DFT results

Formula & Symmetry & System & Method & Remark & ²⁷Al quadrupolar coupling constant [MHz] & Voronoi spin population of the atom [electrons] \\
\hline
corundum (Al$_{2}$O$_{3}$) & - & (H$_{\mathrm{i}}$–Ga$_{\mathrm{Al}}$) defect complex, charge 0, spin 1/2, about C3 symmetry, nucleus: Al with 6 O at 1.89 to 1.96 Å and 1 H at 1.96 Å, 1.96 Å from the atom with the most spin & PBEsol on HSE06 geometries & this charge is never the stable one & 0.37 & 0.004 \\
wurtzite AlN & P63mc & Ir on Al's site, charge +1, spin 1/2, about C1 symmetry, nucleus: Al with 4 N at 1.88 to 1.89 Å, 3.23 Å from the atom with the most spin & PBEsol on HSE06 geometries & - & 2.72 & 0.015 \\